DFT results

TiWMn [I4mm]
functional: r²SCAN
density of states N(E) averaged over approximately EF ± 0.4 eV: 0.434 states/eV per atom

Nb2S3 [P21/m]
functional: PET-MAD-S 1.6 (machine-learned potential)
formation energy per atom: -1.30 eV atom⁻¹

ordered Mo0.25W0.75 [Immm]
functional: HSE
formation energy per atom: 0.00 eV atom⁻¹

Cs2CAs2 [C2/m]
functional: r²SCAN+D3(BJ)
remark: doubtful
effective mass of electrons: 1.20 m0